First-principles data

PBEsol+DMFT gives Li6CuB4O10 (P1) a max. long-lived d moment (PM state) of 0.841 μ_B and a largest instantaneous d-shell moment m_inst of 0.931 μ_B.
PBEsol+DMFT predicts that Co substituting for Ir in Ti2IrAl3 (P63/mmc) (1 in 6) has a max. long-lived d moment (PM state) of 0.422 μ_B and a largest instantaneous d-shell moment m_inst of 1.669 μ_B.